Computed values

crystal & symmetry & case & method & remark & result \\
\hline
Zn₅S₂Se₂Te & R3m & +3% equibiaxial strain in (10-10) & SG4 & - & energy relative to the unstrained structure 13.20 meV/atom; average in-plane normal stress (+ tensile, − compressive) 3.202 GPa \\
GeS2 & P3121 & -1.5% biaxial strain in the (0001) plane & mBJ & - & computed lowest direct band-gap energy E_dir 2.846 eV \\
HfTiSe₂Te₂ & Pm & +1.5% equibiaxial strain in (100) & rVV10 & without LO-TO splitting & highest phonon wavenumber at q = 0 (without LO–TO splitting) 242 1/cm \\
Mo₆AlGe & Pm-3 & - & sX-LDA & - & computed bandgap 0.00 eV \\
Ti3BC3 & P4/mmm & - & HISS & - & volume per atom 9.7 Å3/atom \\
Cs₃NaS & Pm-3m & - & SOGGA & doubtful: the gap is so narrow that the bands may be inverted & conduction-band effective mass 0.27 m0 \\
Ba₂CoAgN & P4/mmm & - & HISS & - & computed bandgap 0.00 eV \\
TaNbMn & Ima2 & - & r2SCAN & - & N(E) within ~0.4 eV of EF 1.059 states/eV per atom; maximum zone-centre vibrational frequency of the computational cell 305.7 1/cm; mixing energy relative to Nb₂Mn and Ta₂Mn in the I4/mcm structure 69.98 meV/atom \\
NbAu₃ & P4/mmm & - & PBEsol & - & volume per atom 17.0 Å3/atom \\
K₂MoOBr₅ & I4mm & - & PBEsol & - & hole eff. mass (directional harmonic avg.) 1.806 m0; max. atomic spin moment ms 0.440 Bohr magnetons \\
rubidium hexachlorotellurate(IV) & I4/m & - & SevenNet-l3i5 (machine-learned potential) & - & VRH shear modulus G 2.52 GPa; E_Hill 6.87 GPa; elastic stiffness constant C11 13.75 GPa; elastic stiffness constant C12 4.65 GPa; elastic stiffness constant C13 6.31 GPa; elastic stiffness constant C33 12.99 GPa \\
NbCoGa₂ & P4/mmm & - & PBEsol & without LO-TO splitting & highest phonon wavenumber at q = 0 (without LO–TO splitting) 254 1/cm \\